DFT results

clean Cu(111), etch step XeF2(g) → F (on 3 Cu) + XeF (on 2 Cu) (XeF2 breaking its Xe-F bond), 0.88 nm² cell by rev-vdW-DF2//r²SCAN+rVV10 (remark: not checked against measurements) => ΔE from the separated reactants to the product -1.75 eV
clean strained Si(001)-(2×1), ε∥ = +3.0%, reaction Sn (adatom) + Si (top layer) → Sn (top layer) + Si (adatom) (an adatom's exchange into the top layer), 2.51 nm² cell by rev-vdW-DF2//r²SCAN+rVV10 (remark: not checked against measurements) => ΔrE 0.23 eV
*CH2NH → *CHNH + *H on the Ni/Si-terminated NiSi(111) facet by optB88-vdW//rev-vdW-DF2 (remark: not checked against measurements) => reaction energy with each species adsorbed separately 0.11 eV
reaction Al(acac)Cl2* → Al(acac)Cl* + Cl* on Al-terminated θ-CuAl2(001), acac: acetylacetonate by optB88-vdW//rev-vdW-DF2 (remark: this method puts whole depositions too far uphill; an adsorbate has partly split; the surface itself rearranges) => reaction energy with each species adsorbed separately -0.12 eV